crystal  space group  system  method  remark  result
spinel Mg2VO4  -  silicon incorporated on the magnesium sublattice (Si_{Mg}), sublattice concentration 1/8  r²SCAN  -  density of states within about 0.4 eV of the Fermi level 0.221 states/eV per atom; spin polarisation near the Fermi level 99.99 %; net spin moment of the cell 6 μB; largest spin moment on one atom 1.527 μB
Rb2TcF6  P-3m1  neutral rubidium self-interstitial (Rb_{i}), calculated in a cell of 27 atoms  GGA-PBEsol  doubtful: the average over energy may be far from the value at the Fermi level itself, and can even change the other way  density of states within about 0.4 eV of the Fermi level 0.898 states/eV per atom